Calculated properties

According to transition-state theory on r2SCAN+rVV10 with PBEsol's prefactor, an isolated Cu atom adsorbed on Ru(0001) covered by two pseudomorphic Ni overlayers (remark: not checked against measurements; a lower route may have been missed; a lower site may have been missed; the adatom is metastable, as it's lower once it enters or rearranges the surface; it's partly embedded in the top layer; the added element's arrangement is assumed) has a hopping rate per path in the easiest direction at 25 °C of 2.6e+09 s⁻¹, a hopping rate per path in the easiest direction at 100 °C of 1.2e+10 s⁻¹, a hopping rate per path in the easiest direction at 250 °C of 6.5e+10 s⁻¹ and a hopping rate per path in the easiest direction at 400 °C of 1.7e+11 s⁻¹.
At the RPBE on r2SCAN geometries level, aluminum-site beryllium (BeAl) in cubic ScAl [Pm-3m] (Δμ_i ≤ 0 and vacancy E_f ≥ 0 as the only bounds on the rich limits, no limits from other compounds) (remark: not checked against measurements) shows a heat of solution of bulk beryllium at the Sc-rich limit of -0.13 eV and a heat of solution of bulk beryllium at the Al-rich limit of 0.73 eV.
According to r2SCAN on HSE06 geometries, Os on Hf's site in monoclinic HfO2 [P21/c] (charge -3, spin 1/2, about C1 symmetry, nucleus: Hf with 7 O at 2.05 to 2.21 Å, 3.52 Å from the atom with the most spin, mean of 2 alike) (remark: hardly checked against measurements for such a metal; this charge is never the stable one; the isotropic part lacks core polarization) has a ¹⁷⁷Hf isotropic hyperfine parameter a_iso of 10.0 MHz and a ¹⁷⁷Hf anisotropic hyperfine parameter b (A∥ = a + 2b) of 0.61 MHz.
At the r2SCAN meta-GGA level, one additional O atom incorporated in an amorphous Ti60Ni40 matrix (strongest binding site per cell, averaged across cells) (remark: a learned potential made the glass) shows a d_min(O–host) of 2.04 Å and an O coordination number of 6.
According to r2SCAN on HSE06 geometries, a defect pair of aluminum-site gallium and oxygen-site chlorine (GaAl–ClO) in alpha-aluminium oxide [R-3c] (charge 0, spin 1/2, about C1 symmetry, nucleus: O with 3 Al at 1.81 to 1.93 Å and 1 Ga at 1.90 Å, 1.9 Å from the atom with the most spin) (remark: this charge is never the stable one) has a C_Q(¹⁷O) of 1.53 MHz and a spin density integrated over the atom's Voronoi cell of 0.118 electrons.
According to HISS, an O vacancy near the interface between monoclinic HfO2(001) and amorphous SiO2, HfO2 on top (within non-crystalline SiO2, 0.6 Å from interface no. 1) (remark: one site in one model; a metastable level in HSE06; the same calculation in HSE06 missed its lab check) has an ε(+2/+1) − E_VBM (monoclinic HfO2) of 5.56 eV and an ε(+1/0) − E_VBM (monoclinic HfO2) of 4.01 eV.
According to r2SCAN on HSE06 geometries, a defect pair of an oxygen vacancy defect and oxygen-site sulfur (VO–SO) in α-quartz silicon(IV) oxide [P3_221] (charge +1, spin 1/2, about C1 symmetry, nucleus: Si with 4 O at 1.58 to 1.81 Å, part of the defect, 4.5 Å from the atom with the most spin) (remark: this charge is never the stable one; the isotropic part lacks core polarization) has a Fermi-contact hyperfine coupling a for silicon-29 of -0.03 MHz and an axial component b of the ²⁹Si hyperfine tensor (A∥ = a + 2b) of -0.22 MHz.
At the r2SCAN+rVV10 level, B2H6 adsorbed on hydroxylated β-Ga2O3(010), with 5.8 terminal OH and 5.8 bridging OH per nm² (coverage 0.73 per nm², intact) shows a shortest adsorbate-surface H(ads)···Ga(surf) contact (non-bonded) of 2.52 Å and a largest change in B-H bond length on adsorption of 0.013 Å.
According to r2SCAN+rVV10, the reaction Sn-O + H2 → Sn-H + H-O of one molecule with one Sn-O bond in non-crystalline ZnSnO3 (lowest-lying among such bonds considered) (remark: this method missed its lab check on reaction energies; a learned potential made the glass; the search is unsure in glasses with a metal; reducing the cations instead may be far more favourable; the attacked bond doesn't fully break) has a net reaction energy E_rxn (reference: molecule in vacuum and empty glass matrix, negative values favorable) of 0.04 eV.
According to r2SCAN+rVV10, ZrO2 in the centrosymmetric, antipolar orthorhombic Pbca structure (polar-phase (101) in-plane lattice, ε_∥ = +1%, this phase in its lowest-energy epitaxial orientation) has a mean Bader net atomic charge on zirconium of 2.69 e and a mean Bader net atomic charge on oxygen of -1.35 e.
According to HSE06 on r2SCAN geometries, an O atom (bonded to 4 In; 3.37 Å from the defect) at an O vacancy holding two H (charge +2; as one H on metal and a hydroxyl; the missing O was bonded to 2 In and 2 Ga; nearest metals Ga at 1.9 Å, In at 2.2 Å, In at 2.3 Å, Ga at 3.3 Å and Ga at 3.5 Å) in amorphous In-Ga-O with In:Ga = 2:1 (remark: such values missed their lab check; a learned potential made the glass; the sign means little, as η is near 1) has a nuclear quadrupole coupling constant C_Q of ¹⁷O of 1.69 MHz.
At the r2SCAN+rVV10 level, initially bare α-MoO3(010) with 3.1 × 10¹⁴ O atoms/cm² each replaced by 2 Cl (in-plane supercell area: 1.29 nm2) (remark: a rebuilt layer, which a real surface needn't reach; the slab may be too thin) shows an avg. Bader partial charge, added Cl on 1 Mo of -0.43 e and a mean bonded Cl-Mo interatomic distance, added Cl attached to 1 Mo of 2.275 Å.
According to RPBE//rev-vdW-DF2, the reaction Ir(hfac)(CO)2(g) + 4 H2O(g) → Ir(s) + CF3CHO(g) + 2 CO2(g) + 3 CO(g) + 5/2 H2(g) + 3 HF(g) (hfac: hexafluoroacetylacetonate) (remark: this method missed its lab check, putting depositions too far uphill) has a ΔE_el for the reaction of 1.93 eV, a ΔG at 200 °C with each gas at 1 bar of -3.33 eV, a ΔG at 300 °C with each gas at 1 bar of -4.26 eV and a ΔG at 400 °C with each gas at 1 bar of -5.19 eV.
According to r2SCAN-D4/SMD//B3LYP-D4, the breaking of the silicon-silicon bond in SiF3-SiH2OH (a molecular model of silicon) by the F⁻ ion in water (microsolvated by 3 extra waters, 1 mol/L etchant, associative route) (remark: this method missed its lab check) has a Gibbs energy ΔG of the post-reactive complex relative to the reactants at infinite separation (25 °C) of -156.0 kJ mol⁻¹.
According to r2SCAN meta-GGA, dysprosium-site niobium (NbDy) in cubic dysprosium(III) oxide (Dy2O3) [Ia-3] (site 8a, first coordination shell 6 × O, average site–O distance 2.28 Å) (remark: the spin is unsure) has a number of unpaired spins in the +2 charge state (4f electrons not counted) of 0.0, a number of unpaired spins in the +1 charge state (4f electrons not counted) of 1, a number of unpaired spins in the 0 charge state (4f electrons not counted) of 2 and a number of unpaired spins in the -1 charge state (4f electrons not counted) of 3.
According to HSE06 (relaxed in HSE06), interstitial O in amorphous InGaZnO4 of low density (5.53 g/cm³) (mean over sites, Fermi level at the conduction band minimum, against ½O2) (remark: a learned potential made the glass; not checked against measurements, and a related check on crystals missed) has an energy of formation for charge state -1 of -0.06 eV and an energy of formation for charge state -2 of -1.46 eV.